Within WC, VB2 in Cmmm is found to have a near-Fermi-level density of states (DOS, window half-width ≈ 0.4 eV) of 0.385 states/eV per atom.

The Sn_Sb defect in Sc6FeSb2 in P-62m (1 in 6) was studied in DFT (r2SCAN), where its near-Fermi-level density of states (DOS, window half-width ≈ 0.4 eV) equals 0.876 states/eV per atom.